At the MACE-MPA-0 (machine-learned potential) level, Ba3ZrSn2O9 (No. 65) shows a wavenumber of the lowest-lying optical phonon at the Brillouin zone centre (negative if imaginary) of 75.52 cm-1.